* gaseous PbMe, name: methyllead: ωB97X-D3(BJ) R_Pb–C 2.267 Å